Simulation summary

Q: What does r2SCAN0 give for Rb2Ag2Ti2PN3 (Fmm2)?
A: The theoretical band gap is 1.89 eV.